DFT results

- Al$_{4}$C$_{2}$Sn [R3m, no. 160]: LDA volumetric mass density 3.958 g/cm³, avg. NN distance r$_{NN}$ 2.133 Å, a-axis lattice constant 3.224 Å, unit-cell edge length c 35.05 Å, average of the 4 shortest interatomic distances from the Sn site 3.099 Å